According to PBEsol, indium(II) sulfide (space group Pnnm) (+3% shear, axes [100] and [001]) has a total energy per atom referenced to zero strain of 1.327 meV atom⁻¹ and a shear stress τ of 0.627 GPa.
According to PBE, Ta2TiCo9 (space group P-3m1) (ε = +2.4% along [0001], all other strain components zero) (remark: doubtful) has a total energy per atom referenced to zero strain of 9.048 meV atom⁻¹.
According to PET-MAD-S 1.6 (machine-learned potential), Cs2AgYCl6 (space group Fm-3m) (+3% uniaxial strain along [001]) has a total energy per atom referenced to zero strain of 2.704 meV atom⁻¹ and a uniaxial tensile stress (negative in compression) of 0.843 GPa.
At the PET-MAD-S 1.6+D3(BJ) (machine-learned potential) level, Cs4ZrSnI12 (space group R-3m) (+0.75% biaxial strain in the (11-20) plane) shows a total energy per atom referenced to zero strain of 0.122 meV atom⁻¹ and a ⟨σ∥⟩ (tension positive) of 0.178 GPa.
According to PET-OMat-S (machine-learned potential), disodium selenite (space group P321) ((0001)-plane biaxial strain: +1.5%) has a total energy per atom referenced to zero strain of 2.106 meV atom⁻¹ and a ⟨σ∥⟩ (tension positive) of 1.433 GPa.
At the PET-OMat-S+D3(BJ) (machine-learned potential) level, CuAlCl2Br2 (space group Cm) (uniaxial strain ε = +1% along [010]) shows a total energy per atom referenced to zero strain of 0.483 meV atom⁻¹ and a uniaxial tensile stress (negative in compression) of 0.662 GPa.
At the PET-MAD-S 1.6 (machine-learned potential) level, IrPt3Ge2Si2 (space group Pm) ((001)-plane biaxial strain: +3%) shows a total energy per atom referenced to zero strain of 20.68 meV atom⁻¹ and a ⟨σ∥⟩ (tension positive) of 6.649 GPa.
At the PET-MAD-S 1.6 (machine-learned potential) level, CoNi2Si6 (space group Immm) (uniaxial strain ε = +1% along [010]) shows a total energy per atom referenced to zero strain of 0.704 meV atom⁻¹ and a uniaxial tensile stress (negative in compression) of 1.753 GPa.
According to MACE-MPA-0 (machine-learned potential), Sc3In3AlN7 (space group Cm) (+3% biaxial strain in the (001) plane, other dimensions held) has a total energy per atom referenced to zero strain of 27.03 meV atom⁻¹ and a ⟨σ∥⟩ (tension positive) of 11.23 GPa.
According to SevenNet-l3i5 (machine-learned potential), InGaPSb (space group R3m) (+0.75% uniaxial strain along [0001]) has a total energy per atom referenced to zero strain of 0.296 meV atom⁻¹ and a uniaxial tensile stress (negative in compression) of 0.452 GPa.
According to PBE, an isolated sheet of ordered W0.5Mo0.5Te2 (+0.8% in-plane biaxial strain) has a total energy per atom referenced to zero strain of 1.248 meV atom⁻¹ and an avg. in-plane σ2D (tension > 0) of 0.795 N/m.
According to PET-OMat-S (machine-learned potential), ordered Ge0.25Si0.75 (space group R3m) ((0001)-plane biaxial strain: -1.5%) has a total energy per atom referenced to zero strain of 5.895 meV atom⁻¹ and a ⟨σ∥⟩ (tension positive) of -3.047 GPa.
At the non-SCC DFTB+LJ (tight binding) level, an isolated sheet of moly disulfide (+2.4% in-plane biaxial strain) shows a total energy per atom referenced to zero strain of 23.59 meV atom⁻¹ and an avg. in-plane σ2D (tension > 0) of 4.901 N/m.
At the EAM (force field) level, W2Re (space group Fmmm) ((001)-plane biaxial strain: +1%) shows a total energy per atom referenced to zero strain of 7.211 meV atom⁻¹ and a ⟨σ∥⟩ (tension positive) of 6.903 GPa.
According to MACE-MPA-0 (machine-learned potential), Sc4InN5 (space group R-3m) (+0.8% biaxial strain in the (0001) plane) has a total energy per atom referenced to zero strain of 2.079 meV atom⁻¹ and a ⟨σ∥⟩ (tension positive) of 3.505 GPa.
According to PET-OMat-S+D3(BJ) (machine-learned potential), NaInS2 (space group R-3m) ((0001)-plane biaxial strain: +2.4%) has a total energy per atom referenced to zero strain of 8.803 meV atom⁻¹ and a ⟨σ∥⟩ (tension positive) of 2.785 GPa.
According to PBE, aluminum orthotantalate (space group C2/m) ((001)-plane biaxial strain: +0.75%) has a total energy per atom referenced to zero strain of 1.391 meV atom⁻¹ and a ⟨σ∥⟩ (tension positive) of 2.725 GPa.
At the PET-OMat-S (machine-learned potential) level, antifluorite dipotassium hexabromoplatinate (+1.2% shear, axes [110] and [001]) shows a total energy per atom referenced to zero strain of 0.101 meV atom⁻¹ and a shear stress τ of 0.086 GPa.
According to PBE+D3(BJ), cadmium(II) telluride (uniaxial strain ε = +2.4% along [001]) has a total energy per atom referenced to zero strain of 1.116 meV atom⁻¹ and a uniaxial tensile stress (negative in compression) of 0.476 GPa.
At the LDA level, AlInPAs (space group R3m) ((11-20)-plane biaxial strain: +0.8%) (remark: doubtful: it includes the strain energy of another functional's geometry) shows a total energy per atom referenced to zero strain of 8.125 meV atom⁻¹.
According to PBEsol, ordered In0.5Ga1.5O3 (space group Cm) (-2.4% (100) biaxial strain, out-of-plane dimension fixed) has a total energy per atom referenced to zero strain of 5.537 meV atom⁻¹ and a ⟨σ∥⟩ (tension positive) of -1.788 GPa.
According to PBE, monoclinic zirconium(IV) oxide (space group P21/c) ((100)-plane biaxial strain: -0.8%) has a total energy per atom referenced to zero strain of 1.978 meV atom⁻¹ and a ⟨σ∥⟩ (tension positive) of -3.041 GPa.
At the EAM (force field) level, CoAgAl (space group P3m1) (+0.8% biaxial strain in the (0001) plane) shows a total energy per atom referenced to zero strain of 1.363 meV atom⁻¹ and a ⟨σ∥⟩ (tension positive) of 1.800 GPa.
At the PET-OMat-S (machine-learned potential) level, Ba3ZrTi2O9 (space group Cmm2) ((100)-plane biaxial strain: +0.8%) shows a total energy per atom referenced to zero strain of 1.454 meV atom⁻¹ and a ⟨σ∥⟩ (tension positive) of 1.978 GPa.